Computed values

HSE06 hybrid DFT predicts that SnSi4C5 (R3m) (remark: doubtful: the step to a band edge, which was taken from another method's bands, may not hold here) has a theoretical maximum bandgap in the neighbourhood of the Fermi energy of 1.865 eV and a theoretical HOMO-LUMO energy gap ΔE$_{HL}$ of 1.865 eV.